Q: What does rev-vdW-DF2 give for SiH₃_ad on the CoSi(100) facet terminated by both Co and Si in the presence of 20.5 preadsorbed cobalt atoms per nm² (cell cross-section 1.17 nm^2) (remark: an adsorbed state may be short-lived)?
A: The nearest surface Co distance from adsorbate Si is 2.28 Å, the nearest surface Co distance from adsorbate H is 1.58 Å and the length of the longest Si-H bond within the adsorbed species is 1.77 Å.

Task: estimate the rev-vdW-DF2 result for SiCH₃* on Co/Si-terminated CoSi₂(110).
Answer: nearest surface Co distance from adsorbate Si 2.58 Å, shortest adsorbate-surface Si-Si bond length 2.60 Å, C–H bond distance in the adsorbate 1.10 Å and C–Si bond distance in the adsorbate 1.89 Å